## initially bare RuAl(110), after adsorbing 1.0 F per nm², 1.00 nm² cell
r2SCAN+rVV10 results
remark: from a provisional projection; r2SCAN+rVV10's magnetism here may be an artefact
baseline mean ICOHP per surviving Al–Ru back bond, prior to modification, surface Al that goes on to bond 1 added F: -1.89 eV
final-state average ICOHP of the unbroken back bonds to Ru of surface Al atoms having 1 added F neighbors: -1.63 eV

## initially bare Ru(10-10), after adsorbing 13.1 O per nm², 0.92 nm² cell
r2SCAN+rVV10 results
remark: from a provisional projection; r2SCAN+rVV10's magnetism here may be an artefact
avg. ICOHP (Ru–Ru back bonds, intact), before modification, surface Ru binding 2 added O: -1.60 eV
final-state average ICOHP of the unbroken back bonds to Ru of surface Ru atoms having 2 added O neighbours: -1.26 eV